GaSb/InAlAs (In fraction 0.1875) heterojunction, coherently strained to (001)-oriented In$_{0.625}$Al$_{0.375}$As
functional: HSE06 with spin–orbit coupling
barrier height for electrons going from the first layer to the second layer: -0.155 eV
barrier height for holes going from the first layer to the second layer: 1.15 eV
theoretical band gap E$_{g}$ of the first layer: 0.688 eV
theoretical band gap E$_{g}$ of the second layer: 1.68 eV

In0.9375Ga0.0625As/In0.5Al0.5As on AlAs0.375Sb0.625(001)
functional: HSE06 with spin–orbit coupling
barrier height for electrons going from the first layer to the second layer: 0.658 eV
barrier height for holes going from the first layer to the second layer: 0.265 eV
theoretical band gap E$_{g}$ of the first layer: 0.334 eV
theoretical band gap E$_{g}$ of the second layer: 1.26 eV